Calculated properties

| Compound | System | Method | Remark | Result |
|---|---|---|---|---|
| TiO2 (anatase, 16 f.u.) with La on 1 of the Ti sites and Cl on 1 of the O sites | most stable of the configurations tested, unstressed, P1 space group, axes in the ideal anatase setting with a ≤ b | r2SCAN+rVV10 | not checked against measurements | unit-cell edge length a 3.774 Å; b-axis lattice constant 3.833 Å; c-axis lattice constant 10.365 Å; V/Z 37.46 Å³; maximum deviation of the cell angles from 90° 2.3 degrees |
| zircon (O4SiZr) | P–vacancy complex (P_Si–V_Si), charge 0, spin 1/2, about Cs symmetry, nucleus: P with 4 O at 1.53 to 1.55 Å, part of the defect, 3.4 Å from the atom with the most spin | HSE06 | the isotropic part lacks core polarization | isotropic ³¹P hyperfine coupling constant -0.08 MHz; anisotropic part of the ³¹P hyperfine tensor, (A∥ − a_iso)/2 0.75 MHz |